Simulation summary

formula  system  functional  remark  Morse-corrected vibrational frequency [1/cm]
OH-functionalized Si(111) surface with one group bonded to each top-layer Si  band of the O-H stretch of hydrogen-bonded OH bonded to Si (one mode per cell) at the reacting site after the step O-H* + HfCl4 → O-HfCl3* + HCl, simulation cell of 1.2 nm²  r2SCAN+rVV10  an idealized termination; the product may have lower forms; rough for a hydrogen-bonded group  3325
β-Si3N4(0001) with 6.0 NH2 and 6.0 NH per nm²  band of the antisymmetric N-H stretch of weakly hydrogen-bonded NH2 bonded to Si (3 modes per cell) at the reacting site before the step N-H* + Mo(NtBu)2(NMe2)2 → N-Mo(NtBu)2(NMe2)* + HNMe2, 1.5 nm² cell  r2SCAN+rVV10  such values missed their lab check in r2SCAN+rVV10; rough for a hydrogen-bonded group  3441
amorphous Si₂N₂O with 1.7 NH₂/nm², 3.4 OH/nm² and 3.4 NH/nm²  band of the O-H stretch of weakly hydrogen-bonded OH bonded to Si (one mode per cell), simulation cell of 1.2 nm²  r2SCAN+rVV10  such values missed their lab check in r2SCAN+rVV10; one small patch, and a learned potential made the glass; rough for a hydrogen-bonded group  3555